Simulation summary

formula	space group	system	method	remark	formation energy [eV]
Cu3 Sn1	P6$_3$/mmc	point defect Va$_\text{Cu}^{×}$, Sn-rich limit, 24-atom supercell	PBEsol	-	0.45
Ge2 Si5	Cm	point defect Ge$_\text{Si}^{×}$ (site 2 of 10), Ge-rich limit, 42-atom supercell	r2SCAN	doubtful: it includes the strain energy of another functional's geometry	0.02
LiHS	Pcca	neutral H vacancy (site 2 of 2), 48-atom cell, from the pure elements	PBE	-	1.60
cubic BAs	-	point defect Va$_\text{B}^{×}$, B-rich limit, 54-atom supercell	r2SCAN	doubtful	2.45
ferroselite (FeSe$_2$)	-	point defect Fe$_\text{Se}^{×}$, Se-rich limit, 24-atom supercell	PBE	doubtful	3.65
La1 Pd2 Zn1	P6$_3$/mmc	point defect Va$_\text{La}^{×}$, supercell size: 32 atoms, reference: pure elements	MACE-MPA-0 (machine-learned potential)	-	3.48
Hf1 S7 Se1 Sn3	P3m1	point defect Se$_\text{S}^{×}$ (site 4 of 7), supercell size: 36 atoms, reference: pure elements	PBE	doubtful: it includes the strain energy of another functional's geometry	0.15
Al4 Ni3	P$\bar{1}$	point defect Va$_\text{Ni}^{×}$ (8-fold site), Al-rich limit, 35-atom supercell	LDA	doubtful: it includes the strain energy of another functional's geometry	0.77
Al1 As1 Ga1 Sb1	Pmm2	point defect Ga$_\text{Al}^{×}$, supercell size: 32 atoms, reference: pure elements	MACE-MPA-0 (machine-learned potential)	-	0.13
Mo2 Nb1 S8 W1	P1	point defect Va$_\text{S}^{×}$ (site 1 of 8), supercell size: 24 atoms, reference: pure elements	LDA	doubtful: it includes the strain energy of another functional's geometry	4.01
ordered Sn$_{0.125}$Ge$_{0.625}$Si$_{0.25}$	P3m1	point defect Si$_\text{Ge}^{×}$ (site 5 of 5), supercell size: 32 atoms, reference: pure elements	PBEsol	doubtful: it includes the strain energy of another functional's geometry	0.14
fcc Mg	-	point defect C$_\text{i}^{×}$, supercell size: 27 atoms, reference: pure elements	PBEsol	-	0.88
Hf4 S2 Se3 Te3	P3m1	point defect Va$_\text{Te}^{×}$ (site 3 of 3), supercell size: 36 atoms, reference: pure elements	MACE-MPA-0 (machine-learned potential)	doubtful: it includes the strain energy of another functional's geometry	2.03
ordered W$_{0.75}$Mo$_{0.25}$S$_2$	Pmm2	point defect Va$_\text{S}^{×}$ (site 3 of 4), supercell size: 24 atoms, reference: pure elements	LDA	doubtful: it includes the strain energy of another functional's geometry	3.96
ordered MoSe$_{1.5}$Te$_{0.5}$	P3m1	point defect Va$_\text{Mo}^{×}$ (next to 3 Se and 3 Te), supercell size: 24 atoms, reference: pure elements	r2SCAN+D3(BJ)	-	4.03
Ca6 O4 S1 Se1	P$\bar{3}$m1	point defect Va$_\text{O}^{×}$ (site 2 of 2), supercell size: 36 atoms, reference: pure elements	SevenNet-l3i5 (machine-learned potential)	-	6.98
As2 Bi1 Hf3 Ru3	P3	point defect Va$_\text{Hf}^{×}$, supercell size: 27 atoms, reference: pure elements	PBEsol	-	1.03
delta-Al3Ni2	P-3m1	neutral Ni vacancy, 30-atom cell, Ni-rich	MACE-MPA-0 (machine-learned potential)	-	1.90
tetragonal HfO$_2$	-	point defect Hf$_\text{i}^{×}$, O-rich limit, 48-atom supercell	PBE	doubtful: it includes the strain energy of another functional's geometry	15.74
ordered Hf$_{0.5}$Zr$_{0.5}$N	P$\bar{6}$m2	point defect H$_\text{i}^{×}$, supercell size: 36 atoms, reference: pure elements	PET-MAD-S 1.6 (machine-learned potential)	-	0.57
Ga3PAsSb	P3m1	neutral Li interstitial, 24-atom cell, from the pure elements	r2SCAN+rVV10	doubtful: it includes the strain energy of another functional's geometry	0.42
ordered SnS$_{1.5}$Se$_{0.5}$	P3m1	point defect Va$_\text{S}^{×}$ (site 1 of 3), supercell size: 24 atoms, reference: pure elements	LDA	doubtful: it includes the strain energy of another functional's geometry	1.81
As1 In4 P2 Sb1	Amm2	point defect As$_\text{In}^{×}$ (next to 2 P and 2 Sb), supercell size: 32 atoms, reference: pure elements	r2SCAN	-	1.71
F1 Li4 N1	I4$_1$/a	point defect F$_\text{i}^{×}$, supercell size: 24 atoms, reference: pure elements	SevenNet-l3i5 (machine-learned potential)	-	-3.67
As3 Ba4	I$\bar{4}$3d	point defect Va$_\text{Ba}^{×}$, As-rich limit, 28-atom supercell	PBEsol	-	1.83
Mo1 Se3 Te1 W1	P3m1	point defect Mo$_\text{Te}^{×}$ (next to 3 W), supercell size: 36 atoms, reference: pure elements	rev-vdW-DF2	-	3.59
B1 Ga1 P2	R3m	point defect Va$_\text{B}^{×}$, supercell size: 28 atoms, reference: pure elements	PBEsol+D3(BJ)	doubtful: it includes the strain energy of another functional's geometry	0.72
Au1 In1 O2	R$\bar{3}$m	point defect Au$_\text{In}^{×}$, supercell size: 28 atoms, reference: pure elements	r2SCAN+rVV10	doubtful: it includes the strain energy of another functional's geometry	5.66
ordered Hf$_{0.75}$Ti$_{0.25}$O$_2$	I$\bar{4}$2m	point defect H$_\text{i}^{×}$, supercell size: 24 atoms, reference: pure elements	TPSS	doubtful: it includes the strain energy of another functional's geometry	2.27
A15 V$_3$Si	-	point defect Si$_\text{V}^{×}$, Si-rich limit, 32-atom supercell	MACE-MPA-0 (machine-learned potential)	-	-0.32
K6 O7 Si2	P2$_1$/c	point defect Va$_\text{O}^{×}$ (site 2 of 4), supercell size: 30 atoms, reference: pure elements	r2SCAN	-	6.12
Cl2 Cr1 H12 I1 N4	C2/m	point defect I$_\text{Cl}^{×}$, supercell size: 40 atoms, reference: pure elements	LDA	doubtful: it includes the strain energy of another functional's geometry	0.96